According to DD-RSH-CAM, NiScLiGe (F$\bar{4}$3m) has a calculated band gap of 0.61 eV.
At the HSE06+D3(BJ) level, AuPSeS (P1) shows a calculated band gap of 1.01 eV.
According to TPSS, AlLaS$_{2}$ (P2$_{1}$/m) has a calculated band gap of 0.77 eV.
According to MS2, BiF$_{3}$ (Cmcm) has a calculated band gap of 4.94 eV.
According to r2SCANh, B$_{3}$N$_{2}$P (Imm2) (+2.4% isotropic strain within the (100) plane) has a calculated band gap of 1.20 eV.
At the DFT (r2SCAN) level, SnZnCu$_{2}$S$_{4}$ (I$\bar{4}$) (uniaxial strain ∥ [001]: +2%) shows a calculated band gap of 0.49 eV.
According to TASK, SnSr$_{2}$O$_{2}$SeS (Cm) (+0.5% isotropic strain within the (100) plane) has a calculated band gap of 3.30 eV.
According to B1WC, GaAlBP3 (P3m1) has a calculated band gap of 1.76 eV.
At the TASK level, Ga5AlP3N3 (P3m1) shows a calculated band gap of 0.00 eV.
According to HISS, LaH2Br (R-3m) has a calculated band gap of 3.61 eV.
At the hybrid DFT (HSE06) level, Zn$_{2}$ZrSc (P4/mmm) shows a calculated band gap of 0.00 eV.
According to hybrid DFT (HSE06), RuW$_{2}$Ta (F$\bar{4}$3m) has a calculated band gap of 0.00 eV.